Simulation summary

silicon (100) surface, initially bare with p(2×2) buckled dimers, with 13.5 × 10¹⁴ F atoms/cm² adsorbed, surface area of 1.18 nm² per cell; r²SCAN+rVV10 (remark: a rebuilt layer, which a real surface needn't reach; from a provisional projection); bond-averaged F-Si ICOHP for added F atoms with Si coordination number 1 -8.62 eV; ICOBI_avg (F–Si) for added F with 1 F–Si bonds 0.68